First-principles data

1. La7GeP5 (C2/m): r2SCAN+rVV10 formation enthalpy -1.54 eV/atom
2. tetragonal SnZn2S4 (I-4): DFT-HSE06 formation enthalpy -0.70 eV/atom
3. NdSiBO5 (P31): r2SCAN+rVV10 formation enthalpy -3.27 eV/atom
4. triclinic Ni7Na2O14 (P-1): r2SCAN+U formation enthalpy -0.98 eV/atom
5. Ac5GaTe4 (I4/m): r2SCAN+rVV10 formation enthalpy -1.58 eV/atom
6. tetragonal Nb5Te4 (I4/m): DFT-r2SCAN formation enthalpy -0.46 eV/atom
7. β-As2Te3 (R-3m): r2SCAN+rVV10 formation enthalpy 0.01 eV/atom [experimental value: As2Te3 (monoclinic, C2/m): formation enthalpy = -37.7 kJ/mol (298.15 K)]
8. YRh3As2 (C2/m): DFT-r2SCAN formation enthalpy -0.94 eV/atom